DFT results

bare Ru(0001), reaction [C4H10O3Si]H* + Hf(NMe2)4 → [C4H10O3Si]Hf(NMe2)3* + HNMe2 (Hf(NMe2)4 = tetrakis(dimethylamido)hafnium) at a full inhibitor layer of butyltrihydroxysilane (bound by Si(nBu)(OH)3 → SiC4H11O3* + ½ H2; 5.1 per nm²), less one molecule per cell,, 1.57 nm² cell, gas at 10 Pa; transition-state theory on optB88-vdW//r2SCAN+rVV10 (remark: not checked against measurements; a product has no bond to the surface, and might desorb; the reference layer relaxed to a lower form; with estimated vibrations); log10 kr (reverse reaction, kr in s⁻¹) at 250 °C: 4.3